DFT results

Formula  Space group  Theory  Result
In3Sn2Bi2  Immm  r²SCAN+rVV10  absorption of a small sphere in water (400 to 700 nm) 6.8 μm²/μm³; absorption of a small sphere in water (700 to 1350 nm) 1.9 μm²/μm³
ScHfAu  P4mm  r2SCAN  plasma frequency 3.26 eV; rms Fermi velocity 3.58 ×10⁵ m/s; resistivity times mean free path 18.0 ×10⁻¹⁶ Ω m²; lowest plasma frequency 1.40 eV; highest plasma frequency 3.87 eV; resistivity times mean free path along best axis 13.0 ×10⁻¹⁶ Ω m²
Ca$_{2}$Ag$_{6}$Al$_{3}$  R-3c  r2SCAN  formation energy -0.27 eV per atom
LaSn$_{2}$Bi$_{3}$  Pmc2$_{1}$  r²SCAN+rVV10  field gradient Vzz (La) -2.23 ×10²¹ V/m²; field gradient's asymmetry (La) 0.58; quadrupole coupling size (La) 11.1 MHz; highest NQR line (La) 2.30 MHz